DFT results

Compound	Symmetry	System	Functional	Calculated band gap [eV]
monoclinic KLiMnO₂	C2/m	ferromagnetically ordered	TASK	2.13
La2Si2O7	C2/m	at 10 GPa	TASK	6.49
monoclinic Cu₂ZnSiSSe₃	Cm	-	PBEsol+U+SOC	0.95
NdPd2Sn2	I4/mmm	-1% uniaxial strain along [100]	HSE06	0.00